clean Si(100)-p(2×2) with buckled dimers, F atom (in FS; bonded to S) of reacted SF4 (split into FS (on Si) and 3 × F (on Si)), coverage 0.85 per nm² by PBEsol ΔSCF on r2SCAN+rVV10 geometries (remark: not checked against measurements; other products may be lower; less sure, as electrons probably drifted into a level that the hole pulls down) → shift in fluorine 1s binding energy from the average for nonequivalent fluorine atoms bonded to sulfur in SF₄ vapor -4.00 eV
hydroxylated α-Al₂O₃(0001) (15.3 bridging OH/nm²), F atom (in F4P; bonded to P; F-P 1.59 Å; one of 2 alike) of reacted PF5 (split into F4HOP (with OH from the slab, with no bond to the surface) and F (on Al)), coverage 0.73 per nm² by r2SCAN ΔSCF on r2SCAN+rVV10 geometries (remark: not checked against measurements; other products may be lower) → shift in fluorine 1s binding energy from the average for nonequivalent fluorine atoms bonded to phosphorus in PF₅ vapor -3.33 eV, initial-state part of the F 1s shift (relative to F bonded to P in gaseous PF5, the mean over its unlike such atoms) -2.40 eV, final-state (screening) part of the F 1s shift (relative to F bonded to P in gaseous PF5, the mean over its unlike such atoms) -0.93 eV
clean RuAl(110), F atom (bonded to Al and Ru of the surface; one of 2 alike) of reacted SF6 (split into F3S (on Ru), 2 × F (on Al and Ru) and F (on Al)), coverage 1.00 per nm² by RPBE ΔSCF on r2SCAN+rVV10 geometries (remark: not checked against measurements; other products may be lower) → ΔEB(F 1s) relative to S-bonded F in SF₆ gas with the surface's pre-adsorption work function added -6.10 eV
Ru(0001) with one hcp-bound O atom per four top-layer Ru atoms (2×2 periodicity), F atom (bonded to Ru of the surface; one of 3 alike) of reacted ClF3 (split into Cl (on Ru) and 3 × F (on Ru)), coverage 0.99 per nm² by r2SCAN ΔSCF on r2SCAN+rVV10 geometries (remark: not checked against measurements; other products may be lower) → F 1s binding energy shift relative to the average over inequivalent F atoms bonded to Cl in gas-phase ClF₃, with the adsorbate-free surface's work function added -5.98 eV, initial-state part of the F 1s shift (relative to F bonded to Cl in gaseous ClF3, the mean over its unlike such atoms, after adding the adsorbate-free surface's work function) -2.59 eV, final-state (screening) part of the F 1s shift (relative to F bonded to Cl in gaseous ClF3, the mean over its unlike such atoms, after adding the adsorbate-free surface's work function) -3.39 eV
monoclinic ZrO₂, vacancy-F pair (V_O–F_O), charge +1, on the O site with 4 Zr at 2.15 to 2.27 Å and the O site with 3 Zr at 2.05 to 2.16 Å, atom: F with 3 Zr at 2.17 to 2.30 Å and 6 O at 2.50 to 2.80 Å, part of the defect by r2SCAN ΔSCF (remark: such values missed their lab check, which had only other elements) → F 1s core-level shift with respect to F_O in the +1 charge state -0.09 eV, initial-state component of the F 1s XPS chemical shift, referenced to fluorine substituting for oxygen in the +1 charge state -0.03 eV, final-state contribution to the F 1s core-level shift relative to F on the O site in charge state +1 -0.06 eV
amorphous SiO2 with 4.1 Si-CH3 per nm², F atom (in a molecule with no bond to the surface; bonded to C; one of 3 alike) of intact adsorbed CF3COOH, coverage 0.69 per nm² by r2SCAN ΔSCF on r2SCAN+rVV10 geometries (remark: not checked against measurements; one small patch, and a learned potential made the glass) → F 1s binding energy minus that of F bonded to C in gaseous CF₃COOH -1.15 eV, initial-state term of ΔEB(F 1s) relative to F attached to C in CF₃COOH gas -0.27 eV, screening term in ΔEB(F 1s) relative to C-bound F in CF₃COOH(g) -0.88 eV
bare a-InGaZnO₄, F atom (bonded to Zn and In of the surface) of reacted NF3 (split into NO (with O from the slab, on O), F (on In and Zn) and 2 × F (on Ga)), coverage 0.86 per nm² by PBEsol ΔSCF on r2SCAN+rVV10 geometries (remark: not checked against measurements; one small patch, and a learned potential made the glass; other products may be lower) → F 1s binding energy minus that of F bonded to N in gaseous NF₃ -4.02 eV
clean Ir(111), F atom (bonded to Ti; one of 2 alike) of intact adsorbed TiF4, coverage 0.98 per nm² by PBEsol ΔSCF on r2SCAN+rVV10 geometries (remark: not checked against measurements) → ΔEB(F 1s) relative to Ti-bonded F in TiF₄ gas with the surface's pre-adsorption work function added -3.84 eV
monoclinic HfO₂, N-F pair (Nᵢ–F_O), charge 0, on the O site with 3 Hf at 2.04 to 2.14 Å, atom: F with 3 Hf at 2.18 to 2.24 Å and 6 O at 2.28 to 2.65 Å, part of the defect by r2SCAN ΔSCF (remark: such values missed their lab check, which had only other elements) → F 1s core-level shift with respect to F_O in the +1 charge state -0.78 eV, initial-state component of the F 1s XPS chemical shift, referenced to fluorine substituting for oxygen in the +1 charge state -0.73 eV, final-state contribution to the F 1s core-level shift relative to F on the O site in charge state +1 -0.05 eV
β-Si₃N₄ (0001) with surface densities of 6.0 nm⁻² for NH₂ and 6.0 nm⁻² for NH, F atom (in F4H2NW; bonded to W; accepting an H bond from N; one of 3 alike) of the adsorbed product of the step N-WF5* + NH3 → N-WF4(NH2)* + HF (earlier: WF6 binds at N-H and loses F as HF), coverage 0.67 per nm² by HSE06 ΔSCF on r2SCAN+rVV10 geometries (remark: not checked against measurements; the product may have lower forms) → F 1s binding energy minus that of F bonded to W in gaseous WF₆ -5.31 eV
clean Mo(110), F atom (bonded to Mo, and to Mo of the surface; F-Mo 1.96 Å, F-surface Mo 2.23 Å; one of 2 alike) of intact adsorbed MoF6, coverage 0.89 per nm² by RPBE ΔSCF on r2SCAN+rVV10 geometries (remark: not checked against measurements; at best metastable, as a reacted form is lower) → ΔEB(F 1s) relative to Mo-bonded F in MoF₆ gas with the surface's pre-adsorption work function added -3.54 eV